Calculated properties

Calculations on a complex of Ca substituting for Hf and the O vacancy in monoclinic HfO2 [P21/c] with PBE0 (remark: at or just beyond a band edge in HSE06) yield a charge-state transition level (-3/-2) referenced to the VBM of 6.13 eV and a charge-state transition level (-3/-2) under the CBM of 0.31 eV.